DFT-r2SCAN run on thallium zirconium nitride (TlZr3N5) (Cmcm) finished: formation energy = -1.11 eV per atom
DFT-r2SCAN run on calcium hafnium tin oxide (Ca3HfSnO7) (Pmc21) finished: formation energy = -3.08 eV per atom
DFT-HSE06 run on Na2Ba3Sr3Ca2B6N12 (P-1) finished: formation energy = -1.06 eV per atom
DFT-r2SCAN run on KAuTe (P63/mmc) finished: formation energy = -0.77 eV per atom
DFT-r2SCAN run on ScIrS3 (R-3) finished: formation energy = -1.25 eV per atom
r2SCAN+rVV10 run on Mg3HgTe4 (I-42m) finished: formation energy = -0.80 eV per atom
DFT-r2SCAN run on palladium platinum boride (Pd2PtB) (C2221) finished: formation energy = -0.26 eV per atom
DFT-r2SCAN run on TiO2 (titanium(IV) oxide) (Cm) finished: formation energy = -3.22 eV per atom [observed: TiO2 (phase not stated): formation enthalpy -944.7 kJ/mol (298 K)]
r2SCAN+U run on AlIrV2O8 (Cmm2) finished: formation energy = -2.20 eV per atom
r2SCAN+rVV10 run on calcium bismuth iodide (Ca3BiI3) (P63/mmc) finished: formation energy = -1.44 eV per atom
DFT-r2SCAN run on intermetallic Ti2NbPt6 (Immm) finished: formation energy = -0.88 eV per atom
r2SCAN+rVV10 run on Cs12Ag5BiCuV5Te24 (F222) finished: formation energy = -0.71 eV per atom
DFT-r2SCAN run on magnesium zinc oxide (MgZn2O3) (Cc) finished: formation energy = -2.05 eV per atom
DFT-r2SCAN run on Ni2Ge (C2/m) finished: formation energy = -0.19 eV per atom [observed: Ni2Ge (Pnma): formation enthalpy -111 kJ/mol]
DFT-HSE06 run on ordered BaZr0.5Ti0.5O3 (R-3m) finished: formation energy = -3.31 eV per atom
DFT-r2SCAN run on Ba2Ta5O9 (P4/mmm) finished: formation energy = -2.83 eV per atom
r2SCAN+rVV10 run on calcium mercury molybdenum oxide (CaHgMo2O8) (P21/c) finished: formation energy = -2.18 eV per atom
r2SCAN+rVV10 run on Hg(UO2)2(SeO4)3 (P-1) finished: formation energy = -1.59 eV per atom
DFT-r2SCAN run on lutetium rhodium germanide (Lu4Rh7Ge6) (Im-3m) finished: formation energy = -1.00 eV per atom
DFT-HSE06 run on Ca2Si5N8 (Cc) finished: formation energy = -1.29 eV per atom
DFT-PBEsol run on LiHf2N3 (P-3m1) finished: formation energy = -1.61 eV per atom
DFT-r2SCAN run on nickel osmium antimonide (NiOsSb4) (P21/c) finished: formation energy = -0.08 eV per atom
DFT-r2SCAN run on strontium nickel oxide (Sr4Ni3O10) (I4/mmm) finished: formation energy = -1.94 eV per atom
DFT-r2SCAN run on CrB-type YGe (Cmcm) finished: formation energy = -0.98 eV per atom
DFT-r2SCAN run on iridium silicide (IrSi2) (P4/mbm) finished: formation energy = -0.51 eV per atom
DFT-r2SCAN run on Cs2Rh4SiAs3 (Amm2) finished: formation energy = -0.71 eV per atom
DFT-r2SCAN run on Fe6Ga2BC (R-3m) finished: formation energy = 0.03 eV per atom
r2SCAN+rVV10 run on Al(NH3)(NH2)F2 (Pc) finished: formation energy = -1.42 eV per atom
r2SCAN+U run on MnSbO4 (Cmmm) finished: formation energy = -1.83 eV per atom
DFT-r2SCAN run on Sc2Hf5Zr3C5N5 (P2/c) finished: formation energy = -1.60 eV per atom
r2SCAN+rVV10 run on manganese indium chloride (Mn3In2Cl8) (C2/m) finished: formation energy = -1.45 eV per atom
DFT-r2SCAN run on titanium sulfide (Ti5S8) (C2/m) finished: formation energy = -1.61 eV per atom